| Formula | Space group | Method | Result |
|---|---|---|---|
| Rb4CdSb2 | R-3m | r2SCAN with spin-orbit coupling | E_inv (r2SCAN, negative for inverted bands) 1.03 eV |
| tetragonal Na2ZnGeS4 | I-4 | r2SCAN | calculated density 2.85 g/cm3; energy relative to competing phases 11 meV/atom; cohesive energy Ec 3.40 eV atom⁻¹ |
| rhombohedral LiCuBrCl | R3m | the Bethe-Salpeter equation (on r2SCAN's bands) | Eb^BSE (lowest singlet exciton) 0.429 eV; energy offset ΔE of the lowest optically bright exciton from the lowest singlet state 0.000 meV; total oscillator strength of the lowest bright exciton 0.61 per nm³; oscillator strength f of the lowest-energy bright exciton, maximized over light polarization 0.9 per nm³ |
| triclinic TiO(SeO3) | P-1 | r2SCAN | volume per atom 13 Å³/atom |